DFT results

Task: estimate the LAK on r²SCAN geometries result for a Zn atom (bonded to 4 O at 1.91 to 2.07 Å) in a-InZnO (In:Zn = 1:3) (defect-free, quenched sample 5) (remark: such values missed their lab check; a learned potential made the glass; the sign means little, as η is near 1).
Answer: zinc-67 quadrupolar coupling C_Q 13.2 MHz

Task: estimate the r²SCAN with semicore states result for a Zn atom (bonded to 4 O at 1.92 to 2.01 Å) in a-GaZnO (Ga:Zn = 1:5) (defect-free, quenched sample 4) (remark: such values missed their lab check; a learned potential made the glass; the sign means little, as η is near 1).
Answer: zinc-67 quadrupolar coupling C_Q -11.4 MHz

Q: What does LAK on r²SCAN geometries give for a Zn atom (bonded to 4 O at 1.92 to 2.05 Å) in a-GaZnO (Ga:Zn = 1:2) (defect-free, quenched sample 6) (remark: such values missed their lab check; a learned potential made the glass)?
A: The zinc-67 quadrupolar coupling C_Q is -15.8 MHz.

Task: estimate the r²SCAN result for a Zn atom (bonded to 4 O; 3.06 Å from the defect) at an O vacancy with one H 2.2 Å away (charge -1; as H on metal; the missing O was bonded to 1 Ga and 3 Zn; the metals nearest to the vacant site are Zn at 1.5 Å, Zn at 1.9 Å, Zn at 2.1 Å, Ga at 2.3 Å and Ga at 3.4 Å) in a-GaZnO (Ga:Zn = 1:1) (remark: such values missed their lab check; a learned potential made the glass; the structure isn't a minimum in HSE06; metals trap two of the electrons; the sign means little, as η is near 1).
Answer: zinc-67 quadrupolar coupling C_Q 21.2 MHz and EFG asymmetry parameter η 0.94